DFT results

At the rev-vdW-DF2 level, MoS₄Ta (space group P6̄m2) shows a lattice constant a of 3.246 Å and a lattice constant c of 12.26 Å.

According to DFT (r2SCAN), Sc_Al in delafossite silver aluminate (space group R3̄m) (1 in 7) has a lattice constant a of 2.926 Å, a lattice constant c of 18.41 Å, a mean distance from the doped site to its 6 nearest neighbours of 2.083 Å and a change in volume per atom of 3.402 %.

According to DFT-PBEsol, a thin film exposing the (001) face of Al₂Cu₃ (about 10 Å thick ({103} on the underlying tetragonal axes)) has a lattice constant a of 2.960 Å, a lattice constant b of 8.621 Å, a mean distance to the nearest neighbour of 2.453 Å and a height between the outermost atoms of 7.995 Å.

At the DFT-PBE level, Ge_As in ordered InP₀.₇₅As₀.₂₅ (space group R3m) (1 in 4) shows a lattice constant a of 4.232 Å, a lattice constant c of 41.86 Å, a mean distance from the doped site to its 4 nearest neighbours of 2.628 Å and a change in volume per atom of 0.062 %.